DFT results

## LaLi$_3$CSe (P3m1, trigonal)
r²SCAN results
remark: doubtful: it includes the strain energy of another functional's geometry
ΔH$_f$: -0.71 eV per atom

## (010) Ge$_2$BiSbTe$_5$ surface (Cm, monoclinic), 6.1 Å thick
PBEsol results
CBM depth below vacuum: 3.82 eV